interstitial C at the coincidence interface of Si-terminated CoSi2(111) with bcc Ta(110), energetically preferred site, coverage of one solute per 1.22 nm², surface cells matched 5:8, misorientation 24.7°, Ta in-plane strains 0.5% and -1.5% / r²SCAN (remark: an idealized interface, with no sites tried inside the Ta) / smallest C-Si spacing around the C solute: 2.01 Å / smallest C-Ta spacing around the C solute: 2.04 Å / net Bader charge of the C solute: -2.21 e / volume of the Voronoi polyhedron around the C solute: 9.7 Å³